First-principles data

We ran r2SCAN on the 10 O atoms (those within 4 Å of the defect) at interstitial H (charge -1; as H on metal; nearest metals Zn at 1.6 Å, Zn at 1.7 Å, Zn at 2.9 Å, Zn at 3.1 Å and In at 3.3 Å) in a-InGaZnO4 at a low density of 5.53 g/cm³ (remark: not checked against measurements; a learned potential made the glass; usually not the lowest form at this charge; without the cell's charged background, about 0.2 eV higher per unit of positive charge) and found that its average O 1s XPS binding-energy shift (initial-state approximation, referenced to the same atoms without the defect) is -0.20 eV. When C in an interstitial position neighboring N in an interstitial position (C(i)–N(i)) in diamond cubic silicon (Fd-3m) (charge 0, Cs symmetry, local vibrational mode: the highest of 6, shared by the defect's N and C) is calculated with PBEsol at r2SCAN's lattice, the harmonic frequency calculated in the 64-atom host supercell with one k-point is 1092 cm⁻¹. We ran harmonic transition-state theory on RPBE//rev-vdW-DF2 on the reaction CH2NC* → CHNC* + H* on Ni-terminated δ-Ni2Si(100) (axes b < a < c) and found that its decadic logarithm of the forward rate coefficient in s⁻¹ at 200 °C is 4.3, its decadic logarithm of the forward rate coefficient in s⁻¹ at 300 °C is 5.8, its decadic logarithm of the forward rate coefficient in s⁻¹ at 400 °C is 6.8 and its 300 °C reverse rate constant per site at unit coverages, log10(k/s⁻¹) is 9.9. When CH3F* on Rh(111) is calculated with rev-vdW-DF2 (remark: this method missed its lab check), the binding energy to the surface (negative if bound) is -0.24 eV and the formation energy E_f with respect to gaseous CH4, HF and H2 is 0.87 eV. When hcp-Ru STGB (10-13)[1-210] with Ta solute (one solute atom per 0.67 nm²) is calculated with PBEsol (remark: only its sign in r2SCAN was checked against measurements), the ΔW_sep per solute atom (Rice-Wang), solute at the most stable site of either fracture surface, negative for embrittlement is 0.18 eV. We ran G0W0 from r2SCAN + r2SCAN+rVV10 relaxation energies on Zn in an interstitial position (Zn(i)) in cubic In4AsP3 (P-43m) (an ordered alloy) (remark: a lower state may be missing; not converged with the cell's size; not checked against measurements) and found that its ε(2+/+) − Ev is 1.17 eV. We ran LAK + Boltzmann transport on pristine, atomically flat bcc Mo(110) (112 Å² surface cell) (remark: the same calculation in r2SCAN missed its lab check) and found that its drift-momentum loss fraction 1 − p on electron scattering (specular = 0) is 0.093, its current-direction-averaged slope of film resistivity versus inverse thickness per surface, thick-film limit is 1.02 μΩ cm nm, its resistivity increase due to surface scattering times film thickness, per surface, for thick films carrying current along [001] is 1.30 μΩ cm nm, its resistivity increase due to surface scattering times film thickness, per surface, for thick films carrying current along [1-10] is 0.74 μΩ cm nm, its non-specularity 1 − p of electron scattering, unrelaxed geometry (0 if specular) is 0.105 and its surface-scattering contribution to the resistivity–thickness product per surface, thick-film limit, for fully diffuse scattering (p = 0) is 10.89 μΩ cm nm. We ran DD-r2SCAN on Cu on In's site in bixbyite In2O3 (Ia-3) (in its lowest form at each charge) (remark: the spin is unsure; not checked against measurements) and found that its ε(+/0) − Ev is 0.78 eV, its pressure coefficient of ε(+1/0) − EV is -15 meV/GPa and its d[EC − ε(+1/0)]/dP is 50 meV/GPa. When Pb at the Si position (PbSi) in low quartz (silica) (charge +1, spin 1/2, about C1 symmetry, nucleus: Pb with 4 O at 1.97 to 2.21 Å, part of the defect, 2.21 Å from the atom with the most spin) is calculated with r2SCAN on HSE06 geometries (remark: HSE06, which gave the structure, may spread the hole too far), the spin density integrated over the atom's Voronoi cell is -0.006 electrons. We ran scalar-relativistic ωB97M-V on an isolated pair of neutral Y and Ir atoms (lowest electronic state found, head-on collision, by centre-of-mass energy) (remark: not checked against measurements; lacks spin-orbit coupling, which matters here) and found that its distance of closest approach at 1 eV is 1.713 Å, its distance of closest approach at 3 eV is 1.665 Å, its distance of closest approach at 10 eV is 1.553 Å, its distance of closest approach at 30 eV is 1.390 Å and its distance of closest approach at 100 eV is 1.165 Å. We ran transition-state theory on ωB97M-V//r2SCAN+rVV10 on the reaction C2H2N3* + H* → triazole at a full inhibitor layer of 1,2,4-triazole (bound by triazole + NH2* → C2H2N3* + NH3; 3.4 per nm²) on amorphous Si3N4, surface groups: 4.3 NH2/nm² + 4.3 NH/nm² (1.16 nm² cell) (remark: r2SCAN+rVV10 missed its lab check on layers' densities and losses; a higher saddle may lie on the way; its edge-sharing tetrahedra may be unusually reactive; one patch of a glass that a learned potential made; the loss may only thin the layer; the slab has a lower form) and found that its log₁₀ of the net reaction rate per surface site (s⁻¹) at 150 °C, side reactions ignored is -27.0, its log₁₀ of the net reaction rate per surface site (s⁻¹) at 250 °C, side reactions ignored is -18.4, its log₁₀ of the net reaction rate per surface site (s⁻¹) at 350 °C, side reactions ignored is -12.7 and its log₁₀ of the net reaction rate per surface site (s⁻¹) at 450 °C, side reactions ignored is -8.5. We ran PBEsol ΔSCF on r2SCAN+rVV10 geometries on a surface Hf atom (bonded to 6 O, and to N of the adsorbate; 3.2 Å below the adsorbate-free surface's top heavy atom) beside intact adsorbed trimethyl(pyrrolidino)silane on OH-terminated amorphous HfO2 (6.7 OH nm⁻²) (coverage 0.84 per nm²) (remark: its lab check passed, but had no case like this; one small patch, and a learned potential made the glass; less sure for a transition metal in a compound) and found that its Hf 4f7/2 CLS relative to the substrate component is 0.26 eV. We ran HSE06 on r2SCAN geometries on a Ga atom (bonded to 4 O; 3.37 Å from the defect) at interstitial H (charge +1; as a hydroxyl; nearest metals Zn at 2.4 Å, In at 2.6 Å, In at 2.6 Å, Ga at 2.9 Å and Ga at 3.0 Å) in amorphous mixed oxide of indium, gallium and zinc in the atomic proportions 1:2:1 (remark: such values missed their lab check; a learned potential made the glass; the sign means little, as η is near 1) and found that its ⁷¹Ga C_Q is 13.3 MHz. When atomic F adsorbed on bare β-Mo2N(001) (coverage 0.69 per nm²) is calculated with r2SCAN+rVV10 (remark: the surface is metastable, as it has a lower form; a bond of the surface opens), the distortion energy of the surface on adsorption is 0.16 eV, the interaction energy of the deformed adsorbate and surface is -5.46 eV, the ΔEc,nl on adsorption (nonlocal dispersion term) is -0.04 eV, the change in zero-point energy upon adsorption is 0.05 eV and the ω_max of the adsorbate (harmonic) is 569 cm⁻¹. We ran HSE06 on near-interfacial O_i defect in an a-SiO2/a-InGaZnO4 stack (1.7 Å into the amorphous InGaZnO4 from interface 2, bonded to 1 O at charge +2, bonded to 1 Ga + 1 In + 1 Zn at charge -2) (remark: one site in one model; a metastable level; not converged with the cell's size; this method missed its lab check) and found that its E(-1/-2) − EV, with EV of amorphous InGaZnO4 is 1.49 eV, its trap level (-1/-2) below EC of a-InGaZnO4 is 1.13 eV, its E(-1/-2) − EV, with EV of amorphous SiO2 is 2.66 eV and its trap level (-1/-2) below EC of a-SiO2 is 4.81 eV. When P at the Al position (PAl) in wurtzite aluminum nitride (P6_3mc) (charge +1, spin 1/2, about Cs symmetry, nucleus: Al with 4 N at 1.88 to 1.90 Å, 5.18 Å from the atom with the most spin, mean of 2 alike) is calculated with HSE06 (remark: this charge is never the stable one), the ²⁷Al CQ is 1.82 MHz, the ηQ is 0.57, the spin density integrated over the atom's Voronoi cell is 0.003 electrons, the s-orbital spin population in the atom's PAW sphere is 0.002 electrons and the p-projected spin magnetization within the atom's PAW sphere is 0.001 electrons. We ran r2SCAN-D4//ωB97X-D3(BJ) on the gas-phase dissociative electron attachment e⁻ + AlMe2(OH2) → AlMe(OH2) + CH3⁻ (remark: not checked against measurements) and found that its thermodynamic threshold (T = 0 K) is 2.35 eV. When an O atom (bonded to 2 In and 1 Zn; to 1 In and 2 Zn without the defect; 2.36 Å from the defect) at interstitial H (charge -1; as H on metal; nearest metals Zn at 1.6 Å, In at 2.1 Å, In at 2.3 Å, Zn at 2.6 Å and Zn at 3.1 Å) in amorphous indium-zinc oxide (1:1 In:Zn) is calculated with LAK on r2SCAN geometries (remark: such values missed their lab check; a learned potential made the glass; usually not the lowest form at this charge; includes a lasting rearrangement of the glass), the nuclear quadrupole coupling constant C_Q of ¹⁷O is 3.52 MHz. We ran rev-vdW-DF2 on SiCl2N(CH3)2(ads) → N(CH3)2(ads) + SiCl2(ads) on CoSi2(111) with Si termination (remark: this method missed its lab check) and found that its Ea from the adsorbed reactant is 0.78 eV. When the Ag-on-Si substitutional defect at a C11b MoSi2 (112)/[1-10] symmetric tilt boundary (1.22 solute atoms per nm²) is calculated with r2SCAN (remark: not checked against measurements), the ΔE_seg, most stable site, referenced to the like site in bulk MoSi2 (negative for binding) is -0.91 eV. When the gas-phase reaction Sn(OMe)4 + H2S → Sn(OMe)3(SH) + MeOH is calculated with CCSD(T)//PBE0-D3(BJ) (remark: not checked against measurements; the reactants first form a complex; the barrier from the reactants' complex may be much higher), the enthalpy of activation at 298 K (one step, relative to separated reactants) is 1.2 kJ mol⁻¹. We ran ωB97X-D3(BJ) on gaseous WH2F2⁺ (doublet, cation of: difluorodihydridotungsten) and found that its ZPE correction is 0.504 eV, its harmonic wavenumber of the lowest-frequency vibration is 180 cm⁻¹ and its highest ν_harm is 2200 cm⁻¹. When the wurtzite polymorph of AlN with P substituting for 4.17 of every 100 anions (stress-free, Al48P2N46 cell) is calculated with r2SCAN (remark: the same calculation in r2SCAN+rVV10 missed its lab check), the εxx^∞ (x ⊥ c) is 4.38 and the extraordinary component of the high-frequency dielectric tensor, E ∥ c is 4.63. When the gas-phase dissociative electron attachment e⁻ + ZrF4(NHMe2) → ZrF3(NHMe2) + F⁻ is calculated with PBE0-D3(BJ)//ωB97X-D3(BJ) (remark: not checked against measurements), the thermodynamic threshold (T = 0 K) is 3.38 eV. We ran LAK on r2SCAN geometries on an O atom (bonded to 1 Ga and 2 Zn; 3.60 Å from the defect) at interstitial H (charge -1; as a hydroxyl; nearest metals Zn at 2.3 Å, Zn at 2.4 Å, Ga at 2.6 Å, Ga at 2.6 Å and Ga at 2.9 Å) in amorphous gallium-zinc oxide (1:2 Ga:Zn) (remark: such values missed their lab check; a learned potential made the glass; metals trap two of the electrons, and in HSE06 such forms are almost never as stable as charge +1; the sign means little, as η is near 1) and found that its nuclear quadrupole coupling constant C_Q of ¹⁷O is 4.69 MHz. We ran LAK on hexagonal ScRuSi (P-62m) (r2SCAN structure) and found that its ρ₀λ product along a (constant mean free path approximation) is 267 ×10⁻¹⁶ Ω m², its ρ₀λ product along c (constant mean free path approximation) is 13.9 ×10⁻¹⁶ Ω m² and its constant-mean-free-path ρλ (harmonic mean over the three principal axes) is 37.8 ×10⁻¹⁶ Ω m². We ran r2SCAN-D4/SMD//B3LYP-D4 with no outer waters on the aqueous conversion of [Ni(NO2)(H2O)4]⁺ (distorted octahedral, triplet, ligand bound by 2 O) to [Ni(NO2)(H2O)5]⁺ (octahedral, triplet, ligand bound by 1 N) (balanced by liquid water; ligand, in any protonation state: nitrite) (remark: not checked against measurements) and found that its standard free energy change ΔG° at 25 °C is -8.0 kJ mol⁻¹. We ran harmonic transition-state theory on rev-vdW-DF2 on the surface reaction SiClF2_ads → SiClF_ads + F_ads on C54-type TiSi2(131) terminated by both Si and Ti atoms (axis convention a < b < c) (remark: this method missed its lab check on barriers) and found that its decadic logarithm of the forward rate coefficient in s⁻¹ at 200 °C is 7.8, its decadic logarithm of the forward rate coefficient in s⁻¹ at 300 °C is 8.6, its decadic logarithm of the forward rate coefficient in s⁻¹ at 400 °C is 9.2 and its 300 °C reverse rate constant per site at unit coverages, log10(k/s⁻¹) is 4.2. When pyrrole adsorbed on fluorinated α-Al2O3(0001), with 15.3 bridging F per nm² (coverage 0.73 per nm², intact) is calculated with r2SCAN+rVV10, the Bader charge on the adsorbate (net, positive for electron loss) is 0.04 e and the vacuum level shift upon adsorption is 0.00 eV. When dissociative electron attachment to gas-phase VCl3(SH) forming SH⁻ and VCl3 is calculated with r2SCAN-D4//ωB97X-D3(BJ) (remark: not checked against measurements), the thermodynamic threshold (T = 0 K) is 0.42 eV. When Co at the Σ13 (510)[001] symmetric tilt grain boundary in fcc Cu (substituting for Cu, 3.07 solute atoms per nm²) is calculated with LDA, the μ(Co solute) is 1.56 μB. We ran LAK on r2SCAN geometries on a Zn atom (neighbours O at 1.87, 1.95, 2.02 and 2.11 Å; nearest metal Ga at 2.76 Å; 4.25 Å from the defect) at an O vacancy (charge +1; the missing O was bonded to 2 In and 1 Ga; nearest metals In at 2.1 Å, Ga at 2.5 Å, In at 2.6 Å, Zn at 3.1 Å and In at 4.0 Å) in amorphous mixed oxide of indium, gallium and zinc in the atomic proportions 1:1:2 (remark: not checked against measurements; a learned potential made the glass; the isotropic part lacks core polarization; this form is never the stable one in HSE06) and found that its a_iso(⁶⁷Zn) is 31.7 MHz, its principal value of A(⁶⁷Zn) with the smallest magnitude is 30.4 MHz, its principal ⁶⁷Zn HFCC (middle in magnitude) is 30.8 MHz and its largest-magnitude ⁶⁷Zn A-tensor principal component is 33.9 MHz.